Simulation summary

Q: What does r2SCAN give for an O atom (bonded to 1 In and 3 Zn; 3.08 Å from the defect) at interstitial H (charge +1; as a hydroxyl; nearest metals Zn at 2.3 Å, In at 2.5 Å, In at 2.5 Å, In at 2.7 Å and In at 2.8 Å) in indium zinc oxide (amorphous, 1 In per 3 Zn) (remark: not checked against measurements; a learned potential made the glass; without the cell's charged background, about 0.2 eV higher per unit of positive charge; with the core hole its sign may differ)?
A: The initial-state O 1s binding-energy shift (relative to its element's mean in the defect-free film) is 0.02 eV and the initial-state O 1s binding-energy shift (relative to the same atom without the defect) is 0.07 eV.

Q: What does HSE06 give for a nearest-neighbor Hf$_{Si}$–Si$_{N}$ pair in beta-Si$_{3}$N$_{4}$ (charge 0, spin 1/2, on the N site with 3 Si at a mean 1.74 Å, about C1 symmetry, nucleus: Si with 4 N at 1.71 to 1.73 Å, 5.14 Å from the atom with the most spin) (remark: the isotropic part lacks core polarization)?
A: The isotropic ²⁹Si hyperfine coupling a is -10.9 MHz and the axial ²⁹Si hyperfine coupling b (A∥ = a + 2b) is -0.85 MHz.

Task: estimate the rev-vdW-DF2//r2SCAN+rVV10 result for CH$_{4}$ on mixed terminal-Cl/bridging-OH chlorinated α-Al$_{2}$O$_{3}$(0001) at 5.1 and 5.1 per nm² respectively (0.73 intact molecules per nm²) (remark: not checked against measurements).
Answer: adsorption energy (negative if bound) -0.08 eV

Task: estimate the LDA on r2SCAN+rVV10 geometries result for a shorted capacitor of polar (Pca21) HfO2 (001) between Au(111) electrodes (8 cation planes thick, fcc Au strained to fit the film, abrupt single-domain model, polarization counted from cubic fluorite) (remark: the same calculation in HSE06 missed its lab check; an electrode reconstructed).
Answer: hole barrier (interface that the polarization points toward) 1.48 eV

Q: What does r2SCAN on r2SCAN+rVV10 geometries give for a surface O atom (bonded to 2 H and Ga; donating an H bond to O; 0.1 Å below the adsorbate-free surface's top heavy atom) beside reacted acetylacetone (enol) (split into C5H7O2 (on Ga) and H (on O)) on hydroxylated β-Ga2O3(010), with 5.8 terminal OH and 5.8 bridging OH per nm² (coverage 0.73 per nm²) (remark: other products may be lower)?
A: The Bader charge of O (ground state) is -1.36 e and the Bader charge of O (with the core hole, counting its charge) is -1.00 e.

Task: estimate the PBEsol result for a single Mg adatom at an A step (with a square microfacet) of Os(0001) (remark: the same calculation in r2SCAN+rVV10 missed its lab check on barriers).
Answer: hopping barrier on the upper terrace 0.074 eV, hopping barrier along the step's foot 0.379 eV, barrier for descending the step by a hop, from its upper edge 0.146 eV and Ehrlich-Schwoebel barrier by a hop (descent saddle less terrace saddle) 0.235 eV

Q: What does r2SCAN+rVV10 give for the band of the bend of OH bonded to In and Zn (the higher in wavenumber of 2 such; one mode per cell) at the reacting site before the step O-H* + AlMe3 → O-AlMe2* + CH4 on amorphous InGaZnO4 with 6.9 OH per nm² (1.2 nm² cell) (remark: not checked against measurements; one small patch, and a learned potential made the glass)?
A: The infrared intensity (per cell, field normal to the surface) is 1.9 km/mol.

Task: estimate the PBEsol ΔSCF on r2SCAN geometries result for Mg on Hf's site next to W on Hf's site in monoclinic HfO2 (P21/c) (charge 0, atom: O with 1 W at 1.82 Å, 1 Hf at 2.16 Å and 1 Mg at 2.38 Å, 1.8 Å from the defect) (remark: such values missed their lab check).
Answer: core-level O 1s binding-energy shift (relative to the same site in the perfect crystal) 0.60 eV and core-level O 1s binding-energy shift (relative to the mean over O's sites in the perfect crystal) 0.36 eV

Task: estimate the r2SCAN result for an O atom (bonded to 3 In; to 4 In without the defect; 3.64 Å from the defect) at interstitial H (charge +1; as a hydroxyl; nearest metals Zn at 2.3 Å, In at 2.4 Å, In at 2.4 Å, In at 2.6 Å and In at 3.7 Å) in indium zinc oxide (amorphous, 5 In per 1 Zn) (remark: not checked against measurements; a learned potential made the glass; without the cell's charged background, about 0.2 eV higher per unit of positive charge; with the core hole its sign may differ).
Answer: initial-state O 1s binding-energy shift (relative to its element's mean in the defect-free film) -0.19 eV and initial-state O 1s binding-energy shift (relative to the same atom without the defect) -0.03 eV

Q: What does ωB97M-V/C-PCM//B3LYP-D4 give for Ga-P bond oxidation in an aqueous medium with H$_{2}$O$_{2}$ as the oxidizing agent (GaP represented by a Ga(OH)$_{2}$(H$_{2}$O)-PH$_{2}$ cluster) (stepwise oxidation mechanism, 2 additional explicit waters, etchant concentration 1 mol/L) (remark: this method missed its lab check; includes the metal's uptake of water; the metal may hold too few waters)?
A: The Gibbs energy of the reactant complex relative to the separated reactants (25 °C) is -11.2 kJ/mol, the Gibbs energy of the first transition state relative to the separated reactants (Ga-O forms and 2 H transfers, 25 °C) is 37.3 kJ/mol, the Gibbs energy of the first intermediate relative to the separated reactants (with the bond whole and a new group other than water on the metal, 25 °C) is -4.8 kJ/mol, the Gibbs energy of the second transition state relative to the separated reactants (2 H transfers, 25 °C) is 63.3 kJ/mol, the Gibbs energy of the second intermediate relative to the separated reactants (with the bond whole and a new group other than water on the metal, 25 °C) is 7.0 kJ/mol and the Gibbs energy of the product complex relative to the separated reactants (25 °C) is -353.5 kJ/mol.

Task: estimate the r2SCAN result for N on As's site next to Si on Ga's site in zinc-blende GaAs (F-43m) (charge -1, Cs symmetry, atom: the defect's N, with 1 Si and 2 Ga as neighbours).
Answer: single-atom (Einstein) wavenumber (stiffest axis, with all other atoms held) 726 cm-1, single-atom (Einstein) wavenumber (middle axis, with all other atoms held) 527 cm-1 and single-atom (Einstein) wavenumber (softest axis, with all other atoms held) 235 cm-1

Task: estimate the r2SCAN with HSE06 band edges result for a Be$_{Al}$ center in ordered In$_{0.5}$Al$_{0.5}$P (P$\bar{4}$m2) (at the chemical-potential limit giving the lowest formation energy, Δμ(Be) = -0.23 eV, Δμ(Al) = -1.01 eV (elemental references)) (remark: not checked against measurements).
Answer: formation energy with Fermi level at valence band top (charge +1) 1.75 eV, formation energy with Fermi level at valence band top (charge 0) 1.25 eV, formation energy with Fermi level at valence band top (charge -1) 1.34 eV and formation energy with Fermi level in mid gap 0.21 eV

Q: What does r2SCAN with HSE06 band edges give for P on O's site in tetragonal PbTiO3 (P4mm) (on the 2c site with 2 Ti neighbours at a mean 1.97 Å) (remark: this method missed its lab check)?
A: The highest stable charge is 7 e and the lowest stable charge is -1 e.

Q: What does LDA give for polar orthorhombic (Pca21) Hf0.5Zr0.5O2 with Sr on 6.25% of the cation sites and compensating vacancies on 3.12% of the O sites ((111) film at 0% biaxial strain, one quasi-random Hf15Zr15Sr2O62 cell, uniform polarization reversal with oxygen crossing the cation planes, through Pbcm) (remark: the same calculation in r2SCAN+rVV10 missed its lab check; real films switch at far lower fields)?
A: The intrinsic coercive field from the path's steepest slope (forward) is 18.8 MV/cm and the intrinsic coercive field from the path's steepest slope (backward) is 17.8 MV/cm.

Q: What does r2SCAN give for V2AlC (P63/mmc) (MAX-phase structure, in shear on (10-10) along [-12-10], other stresses relaxed)?
A: The lowest phonon frequency (over a small supercell's wavevectors without the translations, negative if imaginary, at 24.5% shear strain) is 2.93 THz.

Q: What does r2SCAN+rVV10//rev-vdW-DF2 give for the surface dissociation step CH$_{3}$CNHCH* + * → CH$_{3}$CNCH* + H* on Co/Si-terminated CoSi$_{2}$(110) (remark: not checked against measurements)?
A: The reaction energy (each species adsorbed separately) is 0.01 eV.

Q: What does HSE06 give for a nearest-neighbor B$_{Al}$–Ga$_{Al}$ pair in AlN (charge +1, spin 1/2, about C1 symmetry, nucleus: B with 3 N at 1.52 to 1.53 Å, part of the defect, 2.7 Å from the atom with the most spin)?
A: The quadrupole coupling eQVzz/h of ¹¹B is 3.73 MHz, the field-gradient asymmetry η is 0.02, the net spin on the atom (in its Voronoi cell) is 0.002 electrons and the net p spin on the atom (in its PAW sphere) is -0.005 electrons.

Q: What does r2SCAN give for wurtzite Al$_{0.67}$Sc$_{0.33}$N carrying Si on the cation sublattice at 8.33% site occupancy and C on the anion sublattice at 8.33% site occupancy (zero pressure, single Al$_{28}$Sc$_{16}$Si$_{4}$C$_{4}$N$_{44}$ SQS realization, uniform (no nucleation or domain walls) switching through the layered hexagonal structure) (remark: not checked against measurements)?
A: The switching barrier is 156.1 meV per formula unit, the energy of the reversed state relative to the start, with the dopants left in place is 46.8 meV per formula unit and the spontaneous polarization (half the charge switched along c) is 110.7 μC/cm².

Q: What does r2SCAN give for an O atom (bonded to 3 In and 1 Ga; 3.04 Å from the defect) at interstitial H (charge +1; as a hydroxyl; nearest metals In at 2.7 Å, In at 2.7 Å, In at 2.8 Å, In at 2.9 Å and In at 3.0 Å) in indium gallium oxide (amorphous, 3 In per 1 Ga) (remark: such values missed their lab check; a learned potential made the glass; includes a lasting rearrangement of the glass)?
A: The quadrupole coupling C_Q of ¹⁷O is 3.57 MHz and the field-gradient asymmetry η is 0.39.

Q: What does r2SCAN+rVV10 give for a free-standing (101) film of 5 cation layers cut from tetragonal (P42/nmc) ZrO2 (indexed on a 3.6 × 3.6 × 5.2 Å cell, with 3 NH3 taken up on each face per 45 Å² cell) (remark: not checked against measurements; sensitive to the arrangement of H; the k-mesh can miss a band edge)?
A: The electron affinity (from the bulk band edge, mean of both faces) is 0.56 eV.

Task: estimate the PBEsol result for the band of the symmetric C-H stretch of CH3 bonded to Si (one mode per cell) at the reacting site after the step SiH3CH3(g) → SiH2CH3* + H* (at the two atoms of one dimer (bare Si and bare Si)) on clean Si0.25Ge0.75(001)-2×1 (2.5 nm² cell) (remark: the product may have lower forms).
Answer: mean length of the stretching bonds 1.103 Å

Task: estimate the DD-r2SCAN result for a F$_{O}$ center in hexagonal La$_{2}$O$_{3}$ (P$\bar{3}$m1) (O site surrounded by 6 La atoms averaging 2.73 Å away, m$_{tot}$(q = 0) = 1 μB, m$_{tot}$(q = -1) = 0 μB, q = -1 not in its ground-state configuration).
Answer: mass-weighted displacement ΔQ between the charge states (0/-1) 2.34 amu^½ Å and largest displacement of an atom between the charge states (0/-1) 0.08 Å

Task: estimate the LAK on r2SCAN geometries result for β-Ga$_{2}$O$_{3}$:Se (C2/m) with [Se] = 3.2×10²¹ cm⁻³ (5.56% of the O sites) (neutral dopants in periodic images, 3 Ga neighbours, 1 tetrahedral, cell of undoped host at r2SCAN, no SOC) (remark: not checked against measurements).
Answer: theoretical band gap of the undoped host 3.246 eV and theoretical gap between the doped cell's filled and empty bands (at the sampled k-points) 2.315 eV

Task: estimate the PBEsol ΔSCF on r2SCAN+rVV10 geometries result for a surface Ti atom (bonded to 5 O, and to F of the adsorbate; 0.6 Å below the adsorbate-free surface's top heavy atom) beside reacted ClF3 (split into ClF2 (on O) and F (on Ti)) on pristine anatase TiO$_{2}$(101) (coverage 0.86 × 10¹⁴ cm⁻²) (remark: its lab check passed, but had no case like this; other products may be lower; less sure, as electrons probably drifted into a level that the hole pulls down; less sure for a transition metal in a compound).
Answer: core-level Ti 2p3/2 binding-energy shift (relative to the substrate's own line) 0.30 eV

Task: estimate the rev-vdW-DF2 with spin-orbit coupling result for an antiparallel MgCl$_{2}$/HfS$_{2}$ heterobilayer with AbC BaC stacking (MgCl$_{2}$ on top) (anion positions in capital letters, lowest plane first, strained to remove the lattice mismatch) (remark: not checked against measurements).
Answer: valence band maximum relative to the vacuum above (at Γ) -6.377 eV, share of the valence band maximum on layer 1 from the bottom 100 %, share of the valence band maximum on layer 2 from the bottom 0.00 %, conduction band minimum relative to the vacuum above (at M) -5.261 eV, share of the conduction band minimum on layer 1 from the bottom 100 % and share of the conduction band minimum on layer 2 from the bottom 0.00 %

Task: estimate the r2SCAN result for near-interface Cu_Ga in an a-Al$_{2}$O$_{3}$/a-InGa$_{3}$Zn$_{2}$O$_{8}$ stack (0.4 Å from interface 1 in a-InGa$_{3}$Zn$_{2}$O$_{8}$, coordinated by 4 O) (remark: one site in one model; one charge is only metastable; the glass itself may hold the carrier; includes a wider rearrangement of the stack).
Answer: transition level above valence band of amorphous InGa3Zn2O8 (+1/0) -0.83 eV

Task: estimate the r2SCAN with semicore states result for a Zn atom (bonded to 5 O at 1.90 to 2.38 Å) in a-InGaZnO (In:Ga:Zn = 1:3:2) (defect-free quenched configuration #6) (remark: such values missed their lab check; a learned potential made the glass).
Answer: quadrupole coupling C_Q of ⁶⁷Zn -26.1 MHz

Q: What does PBE0-D3(BJ)//ωB97X-D3(BJ) give for the gas-phase ion-pair formation e⁻ + Mo(C2Me2)(CO)5 → Mo(CO)5⁻ + MeC≡CMe⁺ + e⁻ (C2Me2: 2-butyne) (remark: not checked against measurements)?
A: The thermochemical threshold energy at 0 K is 8.21 eV.

Task: estimate the r2SCAN on r2SCAN+rVV10 geometries result for a surface O atom (bonded to H and Ta, and to Mo of the adsorbate; 1.9 Å below the adsorbate-free surface's top heavy atom) beside intact adsorbed MoO2Cl2 on a-Ta$_{2}$O$_{5}$ (4.7 OH/nm²) (coverage 0.79 × 10¹⁴ cm⁻²) (remark: one small patch, and a learned potential made the glass; the surface is metastable, as it has a lower form).
Answer: Bader charge of O (ground state) -1.23 e and Bader charge of O (with the core hole, counting its charge) -0.79 e

Task: estimate the HSE06 ΔSCF result for an O atom (bonded to 3 Hf at 2.01 to 2.21 Å; 0.3 Å from the defect's centre; 3.2 Å into the amorphous HfO2 from the SiO2/HfO2 interface nearest the channel's upper face) at an O vacancy (charge +2; 3.5 Å into the amorphous HfO2 from the SiO2/HfO2 interface nearest the channel's upper face) in a stack of film of HfO$_{2}$ on SiO$_{2}$-covered Si(001) (remark: atoms' shifts narrowly missed their lab check; one small model of the interface; atoms move off their sites; the defect has rebonded away from its first site; a final state kept from drawing electrons into an empty level; includes this model's interface dipole).
Answer: core-level O 1s binding-energy shift (relative to the mean line inside the amorphous SiO2 on the channel's upper face without the defect) -0.89 eV

Task: estimate the r2SCAN+rVV10 result for single Re atom on freestanding 1H-phase MoSe$_{2}$ monolayer with two Se vacancies on opposite faces at nearest sites (at the lowest-energy site).
Answer: distance from the sheet's mid-plane 1.31 Å, Bader charge of Re -0.16 e, Hirshfeld moment of Re 0.43 μB, net spin moment 1 μB, shortest Re-Mo distance 2.36 Å and shortest Re-Se distance 2.79 Å

Q: What does ωB97M-V//ωB97X-D3(BJ) give for the gas-phase dissociative ionization e⁻ + SiF3(hmds) → SiF2(hmds)⁺ (rearranged) + F + 2 e⁻ (hmds: bis(trimethylsilyl)amido) (remark: not checked against measurements)?
A: The thermochemical threshold energy at 0 K is 12.32 eV.